Simulation summary

compound  symmetry  system  functional  calculated smallest direct gap [eV]
BaSrCa2Bi2O  I4mm  -  TASK  1.710
ferric antimonate (FeSbO4)  I4_1md  ε_biax = +1.2% in the (001) plane  HSE03  2.770
C13H10N4O5  C2  at 2 gigapascals  rVV10  1.594
Al2K2S3Te  C2  -  PBEsol  3.140
K2NaYCl6 (potassium sodium yttrium chloride)  R-3  ε_biax = -1.5% in the (0001) plane  TASK  7.025
SSe2TeW2  P3m1  +1.6% biaxial strain parallel to (0001), zero out-of-plane strain  GLLB-SC  0.841
C8H2Cl4O4  C2/m  at 1.5 gigapascals  GW (G0W0@PBEsol)  5.622
Cu2SrGeS4  I-42m  -  HSE03  1.886
CsO2Cl  Cmcm  +3% biaxial strain in the (100) plane, other dimensions held  GLLB-SC  5.351
ordered MgS0.2Te0.8  Imm2  -  HSE06  2.920
K2YBiS4 (potassium yttrium bismuth sulfide)  P2/m  -  LDA  2.127
Cs2PtTe2 (cesium platinum telluride)  Immm  -  HSE06  2.352